r²SCAN predicts that Rb3AuSn4 (Pmmn) has a net magnetization of 0.00 Bohr magnetons per atom.

r²SCAN predicts that CsRb2LiW2O8 (P-3m1) has a net magnetization of 0.00 Bohr magnetons per atom.